We ran BEEF-vdW on the MgAu$_{6}$Zn$_{5}$ (001) surface (Immm, orthorhombic) (19.7-Å-thick slab) (remark: doubtful: it includes the strain energy of another functional's geometry) and found that its surface energy is 0.68 J/m².